According to PBEsol, PbSnO<sub>2</sub>S (space group P4/mmm) (cell parameters taken from BaSnO<sub>2</sub>S) has an average nearest-neighbour interatomic distance of 2.366 Å and a ⟨d⟩ from the Pb site to its 12 NNs of 3.175 Å.
At the PBEsol level, PtAgCu4 (space group Pm) (on the lattice of NiAgCu4) shows an average nearest-neighbour interatomic distance of 2.498 Å and a ⟨d⟩ from the Pt site to its 12 NNs of 2.591 Å.